Computed values

wurtzite cadmium selenide(10-10) [P63mc], 14.9 Å thin film
functional: DFT (PBE)
ionisation energy: 5.64 eV
lab value: CdSe (P63mc): ionisation energy 6.65 eV

Sn3GeO4 [I4mm], 2D form, 1-layer slab
functional: rev-vdW-DF2
calculated energy gap: 2.70 eV